[HSE06 on r2SCAN geometries] InGaZnO₄ in the amorphous phase, Ga atom (bonded to 5 O; 3.82 Å from the defect) at an O vacancy (charge +2; the missing O was bonded to 2 In and 1 Zn; nearest metals Zn at 2.1 Å, In at 2.2 Å, In at 2.4 Å, Ga at 3.1 Å and Ga at 3.4 Å) (remark: such values missed their lab check; a learned potential made the glass): quadrupole coupling C_Q of ⁷¹Ga = -26.5 MHz
[r2SCAN] a-In-Ga-O (cation ratio In:Ga = 1:5), Ga atom (bonded to 4 O; 3.66 Å from the defect) at an O vacancy holding one H (charge +1; as H on metal; the missing O was bonded to 3 Ga; nearest metals Ga at 1.8 Å, Ga at 2.2 Å, Ga at 2.3 Å, Ga at 2.8 Å and Ga at 3.4 Å) (remark: such values missed their lab check; a learned potential made the glass): quadrupole coupling C_Q of ⁷¹Ga = -14.8 MHz, field-gradient asymmetry η = 0.40
[HSE06 on r2SCAN geometries] amorphous In-Ga-Zn oxide (In:Ga:Zn = 1:3:2), Ga atom (bonded to 6 O at 1.99 to 2.20 Å), defect-free, quenched sample 5 (remark: such values missed their lab check; a learned potential made the glass): quadrupole coupling C_Q of ⁷¹Ga = 9.7 MHz
[LAK on r2SCAN geometries] amorphous Ga2O3, Ga atom (bonded to 5 O; 2.70 Å from the defect) at interstitial H (charge -1; as a hydroxyl; nearest metals Ga at 2.5 Å, Ga at 2.5 Å, Ga at 2.6 Å, Ga at 2.7 Å and Ga at 2.7 Å) (remark: such values missed their lab check; a learned potential made the glass; metals trap two of the electrons, and in HSE06 such forms are almost never as stable as charge +1; includes a lasting rearrangement of the glass): quadrupole coupling C_Q of ⁷¹Ga = 9.9 MHz
[HSE06 on r2SCAN geometries] a-In-Ga-O (cation ratio In:Ga = 1:1), Ga atom (bonded to 4 O at 1.83 to 1.87 Å) (the lower in coupling of 2 such), defect-free, quenched sample 3 (remark: such values missed their lab check; a learned potential made the glass): quadrupole coupling C_Q of ⁷¹Ga = -3.7 MHz
[LAK on r2SCAN geometries] amorphous In-Ga-Zn oxide (In:Ga:Zn = 1:2:1), Ga atom (with a share of the trapped electrons; neighbours O at 1.89, 1.91 and 1.95 Å; nearest metal In at 2.64 Å; 1.43 Å from the defect) at an O vacancy (charge 0; the missing O was bonded to 1 In and 2 Ga; nearest metals Ga at 1.4 Å, In at 1.7 Å, Ga at 2.9 Å, Zn at 3.3 Å and Ga at 3.4 Å) (remark: such values missed their lab check; a learned potential made the glass): quadrupole coupling C_Q of ⁷¹Ga = -17.6 MHz, field-gradient asymmetry η = 0.30
[HSE06 on r2SCAN geometries] amorphous In-Ga-Zn oxide (In:Ga:Zn = 3:1:1), Ga atom (bonded to 4 O; 3.21 Å from the defect) at an O vacancy holding one H (charge -1; as H on metal; the missing O was bonded to 2 In and 2 Zn; nearest metals Zn at 2.0 Å, In at 2.3 Å, In at 2.4 Å, Ga at 2.5 Å and Zn at 2.6 Å) (remark: such values missed their lab check; a learned potential made the glass; it may ionize in a larger cell; metals trap two of the electrons, and in HSE06 such forms are almost never as stable as charge +1): quadrupole coupling C_Q of ⁷¹Ga = 14.0 MHz
[r2SCAN] amorphous In-Ga-Zn oxide (In:Ga:Zn = 3:1:2), Ga atom (bonded to 4 O at 1.82 to 1.87 Å), defect-free, quenched sample 3 (remark: such values missed their lab check; a learned potential made the glass): quadrupole coupling C_Q of ⁷¹Ga = 13.7 MHz, field-gradient asymmetry η = 0.34
[r2SCAN] a-Ga-Zn-O (cation ratio Ga:Zn = 5:1), Ga atom (bonded to 4 O at 1.82 to 1.85 Å), defect-free, quenched sample 1 (remark: such values missed their lab check; a learned potential made the glass): quadrupole coupling C_Q of ⁷¹Ga = 17.1 MHz, field-gradient asymmetry η = 0.17
[r2SCAN] amorphous In-Ga-Zn oxide (In:Ga:Zn = 2:2:1), Ga atom (bonded to 4 O at 1.82 to 1.84 Å), defect-free, quenched sample 4 (remark: such values missed their lab check; a learned potential made the glass): quadrupole coupling C_Q of ⁷¹Ga = -15.4 MHz, field-gradient asymmetry η = 0.39
[LAK on r2SCAN geometries] amorphous InGaZnO_x (In/Ga/Zn molar ratio 10/1/1), Ga atom (bonded to 5 O; 3.44 Å from the defect) at interstitial H (charge +1; as a hydroxyl; nearest metals Zn at 2.2 Å, In at 2.5 Å, In at 2.6 Å, In at 2.7 Å and In at 2.9 Å) (remark: such values missed their lab check; a learned potential made the glass): quadrupole coupling C_Q of ⁷¹Ga = -11.9 MHz
[HSE06 on r2SCAN geometries] amorphous In-Ga-Zn oxide (In:Ga:Zn = 2:1:1), Ga atom (neighbours O at 1.85, 1.87, 1.89 and 2.08 Å; H at 1.76 Å; nearest metal In at 3.12 Å; 1.76 Å from the defect) at interstitial H (charge -1; as H on metal; nearest metals Ga at 1.8 Å, In at 2.1 Å, Zn at 2.6 Å, Zn at 2.7 Å and In at 3.0 Å) (remark: such values missed their lab check; a learned potential made the glass; usually not the lowest form at this charge): quadrupole coupling C_Q of ⁷¹Ga = -12.5 MHz, field-gradient asymmetry η = 0.69